triclinic C22H18N4O2 [P-1, No. 2] was studied in HSE, where its calculated bandgap energy equals 2.43 eV.
hexagonal GaAg2Sr [P6_3/mmc, No. 194] was studied in r²SCAN, where its calculated bandgap energy equals 0.00 eV.